Relaxed structures from a DFT study of these cases:
- the reaction W(CO)5* + CO(g) → W(CO)6* at the added W atom (originally bonded to 4 W) on W(110) with an adatom
- the reaction W(CO)6* → W(CO)6(g) at the added W atom (originally bonded to 4 W) on W(110) with an adatom
- the reaction W* + 6 CO(g) → W(CO)6(g) at the added W atom (originally bonded to 4 W) on W(110) with an adatom
- the etch reaction W(s) + 6 CO(g) → W(CO)6(g) of bulk W (Im-3m)
- the added W atom (originally bonded to 4 W) carrying 5 CO on W(110) with an adatom
- the added W atom (originally bonded to 4 W) carrying 6 CO on W(110) with an adatom

They can include metastable forms and reference structures, such as a clean host or a free molecule. Learned potentials proposed many of the starting structures, and made any amorphous part.

A slab (C6O6W76), relaxed in r2SCAN+rVV10 with the first 25 atoms held:
88
Lattice="15.8066 0 0 7.9033 11.1769 0 0 0 25" pbc="T T F"
W 0 0 6
W 3.161 0 6
W 6.323 0 6
W 9.484 0 6
W 12.645 0 6
W 1.581 2.235 6
W 4.742 2.235 6
W 7.903 2.235 6
W 11.065 2.235 6
W 14.226 2.235 6
W 3.161 4.471 6
W 6.323 4.471 6
W 9.484 4.471 6
W 12.645 4.471 6
W 15.807 4.471 6
W 4.742 6.706 6
W 7.903 6.706 6
W 11.065 6.706 6
W 14.226 6.706 6
W 17.387 6.706 6
W 6.323 8.941 6
W 9.484 8.941 6
W 12.645 8.941 6
W 15.807 8.941 6
W 18.968 8.941 6
W 7.866 4.466 8.137
W 11.027 4.462 8.133
W 14.264 4.463 8.133
W 17.424 4.466 8.138
W 11.058 0.026 8.178
W 14.233 0.026 8.179
W 3.174 2.222 8.17
W 6.31 2.222 8.17
W 9.468 2.241 8.165
W 12.645 2.235 8.228
W 15.823 2.241 8.165
W 4.742 4.465 8.171
W 6.313 6.712 8.166
W 9.475 6.703 8.182
W 12.645 6.706 8.185
W 15.815 6.704 8.182
W 18.977 6.712 8.166
W 7.903 8.945 8.158
W 11.063 8.924 8.177
W 14.228 8.924 8.177
W 17.388 8.945 8.158
W 20.548 8.956 8.165
W 9.484 11.175 8.173
W 12.645 11.159 8.18
W 15.806 11.175 8.173
W 0.014 0.011 10.32
W 9.472 0.011 10.32
W 4.742 2.212 10.341
W 7.903 2.241 10.327
W 17.387 2.242 10.327
W 3.171 4.467 10.316
W 6.313 4.467 10.316
W 9.408 4.457 10.34
W 12.647 4.54 10.27
W 15.882 4.457 10.34
W 4.742 6.706 10.34
W 7.849 6.745 10.314
W 17.441 6.746 10.314
W 6.33 8.927 10.334
W 9.476 8.927 10.342
W 15.815 8.929 10.342
W 18.961 8.927 10.334
W 11.068 11.158 10.34
W 14.222 11.158 10.34
W 11.013 6.733 10.444
W 14.278 6.734 10.445
W 12.645 8.88 10.353
W 20.548 11.113 10.398
W 11.028 2.273 10.518
W 14.263 2.27 10.518
C 11.102 4.311 11.725
C 14.189 4.329 11.725
C 12.663 1.321 12.014
O 10.282 5.36 12.054
O 15.013 5.37 12.058
O 12.652 0.132 12.499
W 12.65 3.273 12.8
C 12.622 4.997 13.942
C 11.204 2.52 14.047
C 14.128 2.574 14.042
O 12.604 5.939 14.58
O 10.395 2.094 14.728
O 14.959 2.187 14.72

A slab (C6O6W76), relaxed in r2SCAN+rVV10 with the first 25 atoms held:
88
Lattice="15.8066 0 0 7.9033 11.1769 0 0 0 25" pbc="T T F"
W 0 0 6
W 3.161 0 6
W 6.323 0 6
W 9.484 0 6
W 12.645 0 6
W 1.581 2.235 6
W 4.742 2.235 6
W 7.903 2.235 6
W 11.065 2.235 6
W 14.226 2.235 6
W 3.161 4.471 6
W 6.323 4.471 6
W 9.484 4.471 6
W 12.645 4.471 6
W 15.807 4.471 6
W 4.742 6.706 6
W 7.903 6.706 6
W 11.065 6.706 6
W 14.226 6.706 6
W 17.387 6.706 6
W 6.323 8.941 6
W 9.484 8.941 6
W 12.645 8.941 6
W 15.807 8.941 6
W 18.968 8.941 6
W 7.88 4.465 8.143
W 14.26 4.456 8.132
W 7.905 0 8.172
W 11.058 0.02 8.183
W 14.234 0.011 8.17
W 3.165 2.227 8.172
W 6.311 2.228 8.169
W 9.472 2.249 8.16
W 12.639 2.226 8.204
W 15.813 2.247 8.179
W 4.738 4.467 8.172
W 11.06 4.464 8.171
W 17.41 4.477 8.152
W 6.317 6.706 8.163
W 9.487 6.698 8.188
W 12.644 6.7 8.171
W 15.818 6.698 8.171
W 18.973 6.713 8.166
W 7.904 8.938 8.159
W 11.059 8.93 8.173
W 14.23 8.942 8.163
W 17.386 8.945 8.159
W 20.548 8.948 8.162
W 9.48 11.173 8.162
W 12.646 11.17 8.173
W 9.46 0.004 10.323
W 1.604 2.208 10.308
W 4.742 2.22 10.342
W 7.902 2.251 10.326
W 3.167 4.468 10.315
W 6.317 4.469 10.32
W 12.711 4.53 10.336
W 7.86 6.735 10.312
W 17.401 6.723 10.335
W 20.543 6.705 10.338
W 14.222 6.756 10.308
W 6.329 8.923 10.334
W 9.478 8.919 10.344
W 12.628 8.929 10.343
W 18.942 8.908 10.33
W 15.805 8.954 10.341
W 7.911 11.174 10.324
W 11.07 11.16 10.337
W 14.219 11.168 10.345
W 14.23 2.226 10.45
W 9.424 4.455 10.36
W 15.847 4.502 10.417
W 20.546 11.074 10.394
W 11.046 2.241 10.51
W 11.036 6.729 10.45
C 11.183 4.391 11.741
C 14.535 3.591 12.033
C 12.114 1.203 12.1
O 10.315 5.399 12.06
O 12.346 0.02 12.495
O 15.526 4.275 12.47
W 12.564 3.162 12.85
C 13.165 4.798 13.917
C 10.914 3.165 14.049
C 13.604 1.978 14.156
O 13.531 5.709 14.497
O 9.97 3.208 14.687
O 14.175 1.286 14.858

A slab (C6O6W76), relaxed in r2SCAN+rVV10 with the first 25 atoms held:
88
Lattice="15.8066 0 0 7.9033 11.1769 0 0 0 25" pbc="T T F"
W 0 0 6
W 3.161 0 6
W 6.323 0 6
W 9.484 0 6
W 12.645 0 6
W 1.581 2.235 6
W 4.742 2.235 6
W 7.903 2.235 6
W 11.065 2.235 6
W 14.226 2.235 6
W 3.161 4.471 6
W 6.323 4.471 6
W 9.484 4.471 6
W 12.645 4.471 6
W 15.807 4.471 6
W 4.742 6.706 6
W 7.903 6.706 6
W 11.065 6.706 6
W 14.226 6.706 6
W 17.387 6.706 6
W 6.323 8.941 6
W 9.484 8.941 6
W 12.645 8.941 6
W 15.807 8.941 6
W 18.968 8.941 6
W 11.031 4.456 8.133
W 17.411 4.466 8.143
W 1.579 0 8.172
W 11.057 0.011 8.17
W 14.232 0.02 8.183
W 3.173 2.228 8.169
W 6.32 2.227 8.172
W 9.478 2.247 8.179
W 12.652 2.226 8.204
W 15.818 2.249 8.16
W 4.746 4.467 8.172
W 7.881 4.477 8.152
W 14.231 4.464 8.171
W 6.318 6.713 8.166
W 9.473 6.698 8.171
W 12.646 6.701 8.171
W 15.804 6.698 8.188
W 18.973 6.706 8.163
W 7.905 8.945 8.159
W 11.061 8.942 8.163
W 14.231 8.93 8.174
W 17.386 8.938 8.159
W 20.549 8.948 8.163
W 12.644 11.17 8.173
W 15.81 11.173 8.162
W 0.024 0.004 10.324
W 4.742 2.22 10.342
W 7.88 2.208 10.308
W 17.388 2.251 10.327
W 3.167 4.47 10.32
W 6.316 4.468 10.315
W 12.58 4.53 10.335
W 4.748 6.705 10.338
W 7.889 6.722 10.335
W 17.431 6.735 10.312
W 11.068 6.756 10.308
W 6.349 8.907 10.33
W 12.663 8.929 10.344
W 15.813 8.919 10.344
W 18.962 8.923 10.334
W 9.486 8.954 10.341
W 11.071 11.167 10.345
W 14.221 11.16 10.337
W 17.38 11.174 10.324
W 11.061 2.226 10.45
W 9.444 4.503 10.418
W 15.867 4.455 10.359
W 20.552 11.074 10.395
W 14.244 2.241 10.511
W 14.255 6.729 10.45
C 14.107 4.393 11.741
C 10.753 3.588 12.034
C 13.18 1.203 12.098
O 14.977 5.399 12.06
O 12.945 0.02 12.494
O 9.762 4.27 12.471
W 12.727 3.162 12.847
C 12.113 4.802 13.899
C 14.378 3.162 14.048
C 11.692 1.98 14.158
O 11.732 5.717 14.462
O 15.32 3.198 14.688
O 11.128 1.288 14.865
